Calculations on F on O's site next to F on O's site in monoclinic HfO2 (space group P21/c) (charge -1, spin 1/2, on the O site with 3 Hf at a mean 2.08 Å and the O site with 3 Hf at a mean 2.08 Å, about C1 symmetry, nucleus: Hf with 6 O at 2.03 to 2.39 Å and 1 F at 2.33 Å, 3.56 Å from the atom with the most spin) with HSE06 yield an integrated spin magnetization in the atom's Voronoi volume of -0.007 electrons, a N_s↑ − N_s↓ in the atom's PAW sphere of -0.001 electrons, a l = 1 component of the spin population in the atom's PAW sphere of -0.001 electrons and a d contribution to the site's PAW-sphere spin magnetisation of 0.003 electrons.
With HSE06, we obtain for a fluorine–vacancy defect pair (F_{C}–v_{C}) in 4H-SiC (4H polytype, charge +2, spin 1/2, on the quasi-cubic site of C and the quasi-cubic site of C, about C1 symmetry, nucleus: Si with 3 C at 1.86 to 1.91 Å and 1 Si at 2.60 Å, 3.2 Å from the atom with the most spin) an integrated spin magnetization in the atom's Voronoi volume of 0.192 electrons, a N_s↑ − N_s↓ in the atom's PAW sphere of 0.024 electrons, a l = 1 component of the spin population in the atom's PAW sphere of 0.072 electrons and a d contribution to the site's PAW-sphere spin magnetisation of 0.006 electrons.